At the r2SCAN level, a Zn atom (bonded to 3 O at 1.87 to 1.93 Å) in InGaZnO4 (amorphous, low density, 5.53 g/cm³) (defect-free, melt-quenched sample 3) (remark: such values missed their lab check; a learned potential made the glass) shows a quadrupole coupling C_Q of ⁶⁷Zn of 52.8 MHz and a field-gradient asymmetry η of 0.32.